Formula & Symmetry & Case & Method & Result \\
\hline
Ag3Pd2Ni3 & C2, monoclinic & - & TASK & density of states within about 0.4 eV of the Fermi energy 0.989 states/eV per atom; spin polarization near E_F -72.27 %; largest single-site spin moment (m_max) 0.729 μB \\
Y3GaO & Pm-3m & neutral Ga-on-Y antisite, 40-atom cell, from the pure elements & DFT (PBEsol) & E_form 1.44 eV \\
Hg7STe6 & I-4m2, tetragonal & neutral antisite Hg on the Te sublattice (site 3 of 3), 28-atom supercell, elemental reference states & DFT (r2SCAN) & E_form 1.81 eV \\
V3RuRh4 & Amm2 & Mn substituting for V (site 1 of 3), 1 in 12 & SevenNet-0 (machine-learned potential) & substitution energy 0.75 eV \\